DFT results

According to transition-state theory on optB88-vdW//r²SCAN+rVV10 (no better than guessing on published processes), the initial uptake of dichlorobis(cyclopentadienyl)hafnium after the inhibitor aniline (100 Pa; a layer with a one-molecule gap in each cell wherever it stays) on clean (111) surface of copper in comparison with amorphous SiO2 bearing 4.1 OH per square nanometer (precursor pressure at the surface 10 Pa) (remark: r2SCAN+rVV10 missed its lab check on sticking probabilities; first steps on ideal surfaces, not a film's selectivity; one patch of a glass that a learned potential made; the limits are for a further step that takes 1 s or no time; the reference surface relaxed to a lower form; the slab has a lower form; this approach missed its lab check on selectivity; uptake on Cu(111) is rough; uptake on SiO2 may be too low) has a lower estimate of log10 of the relative uptake rate, Cu(111) vs. SiO2, at T = 150 °C of -9.2, a lower estimate of log10 of the relative uptake rate, Cu(111) vs. SiO2, at T = 250 °C of -8.5, a lower estimate of log10 of the relative uptake rate, Cu(111) vs. SiO2, at T = 350 °C of -7.0, an upper bound on log10 of the uptake-rate ratio, Cu(111) to SiO2, at 150 °C of -0.9, an upper bound on log10 of the uptake-rate ratio, Cu(111) to SiO2, at 250 °C of -0.4 and an upper bound on log10 of the uptake-rate ratio, Cu(111) to SiO2, at 350 °C of 0.0.